Computed values

hexagonal La2O3(0001) hydroxylated to 10.0 OH groups/nm², surface O atom (bonded to H and 2 La; donating an H bond to S; 0.1 Å below the adsorbate-free surface's top heavy atom; one of 2 alike) beside reacted H2S (split into SH (on La) and H (on O)), adsorbate coverage of 0.83 per nm²
functional: r²SCAN ΔSCF on r²SCAN+rVV10 geometries
remark: its lab check passed, but had no case like this; one of several forms of this termination; the surface is metastable, as it has a lower form; the substrate's O line converged slowly; other products may be lower
initial-state part of the O 1s shift (relative to the substrate's own line): 0.39 eV